Computed values

When Sc₄CuRuAg₄ [Cmmm, no. 65] is calculated with r²SCAN (remark: doubtful: the cell and its end members may not have kept one structure), the E_mix (ref. Sc₂RuAg₂ and Sc₂CuAg₂, both I4/mmm) is 7.357 meV per atom.
We ran HSE06 on K₂GaInO₄ [P2/m, no. 10] and found that its ΔH_f is -1.63 eV atom⁻¹.
When Au₂HgGeS₂Te₂ [Fmm2, no. 42] is calculated with MACE-MPA-0 (machine-learned potential), the volume per atom is 28.4 Å^3/atom.
We ran rev-vdW-DF2 on BaCaSnBi [Pmmm, no. 47] and found that its volume per atom is 34.9 Å^3/atom.